Computed values

At the DFT (r2SCAN) level, MoTaNb2W4 (space group C2/m) shows a crystal density of 15.07 g/cm3, an average nearest-neighbor distance of 2.763 angstrom, a lattice parameter a of 5.546 angstrom, a b of 9.107 angstrom, a lattice constant c of 5.536 angstrom and a β (conventional cell) of 109.3 degrees.